Calculated properties

CsGeI3 in R3m by vdW-DF-cx => density 4.72 g/cm³, energy above competing phases 0 meV/atom
BaO4U in R-3m, No. 166 by r²SCAN => density 8.12 g/cm³, energy above competing phases 79 meV/atom, cohesive energy 6.51 eV/atom [experiment: BaO4U (orthorhombic, Pbcm): density 7.56 g/cm³ (298 K)]
Zr2N2S in P-3m1 by r²SCAN => density 5.52 g/cm³, energy above competing phases 11 meV/atom, cohesive energy 6.75 eV/atom
AlBe2Cu2Y in Cmmm, No. 65 by GGA-PBEsol => density 5.29 g/cm³, states at Fermi level 0.42 per eV per atom
LiPt2S3 in P63mc, No. 186 by r2SCAN+rVV10 => density 6.97 g/cm³, cohesive energy 4.50 eV/atom
Na2O3P2S3 in P1, No. 1 by r2SCAN+rVV10 => density 2.18 g/cm³, energy above competing phases 51 meV/atom, cohesive energy 4.23 eV/atom
Ba3I8Ra5Te8 in Cm, No. 8 by r²SCAN => density 5.85 g/cm³, energy above competing phases 5 meV/atom, cohesive energy 3.47 eV/atom
TaNb2Pd2 in I4/mmm by r²SCAN => density 11.48 g/cm³, energy above competing phases 24 meV/atom, cohesive energy 6.08 eV/atom, states at Fermi level 0.76 per eV per atom
Sr2LuNbO6 in P21/c by r²SCAN => density 6.50 g/cm³, energy above competing phases -47 meV/atom, cohesive energy 6.54 eV/atom
Cl2MgO4 in C2/m, No. 12 by r2SCAN+rVV10 => density 2.78 g/cm³, energy above competing phases 242 meV/atom, cohesive energy 3.01 eV/atom
In2SrTl in P4/mmm, No. 123 by r2SCAN+rVV10 => density 7.69 g/cm³, energy above competing phases 106 meV/atom, cohesive energy 2.76 eV/atom, states at Fermi level 0.48 per eV per atom
AlLiO5W in Cc, No. 9 by r²SCAN => density 5.31 g/cm³, cohesive energy 6.03 eV/atom
WSeS in P-3m1 by r2SCAN+rVV10 => density 8.32 g/cm³, energy above competing phases 18 meV/atom, cohesive energy 5.47 eV/atom
NaAsF6 in Cm by r²SCAN => density 2.85 g/cm³, cohesive energy 3.71 eV/atom
K2O2 in Cmce by r²SCAN => density 2.44 g/cm³, energy above competing phases -91 meV/atom, cohesive energy 3.03 eV/atom [experiment: density 2.4 g/cm³]
La4O15SrTi4 in P-3c1, No. 165 by r²SCAN => density 6.08 g/cm³, energy above competing phases 9 meV/atom, cohesive energy 6.89 eV/atom